Calculated properties

Within DFT (r2SCAN), Mo2Zn2Al7 (C2/m) is found to have a colour CIELAB (L*) of 75, a colour CIELAB (a*) of -3, a colour CIELAB (b*) of -1 and a colour CIELAB (C*) of 3. Mg4Ni (Ibam) was studied in DFT (r2SCAN), where its colour CIELAB (L*) equals 88, its colour CIELAB (a*) equals 1, its colour CIELAB (b*) equals -2 and its colour CIELAB (C*) equals 3.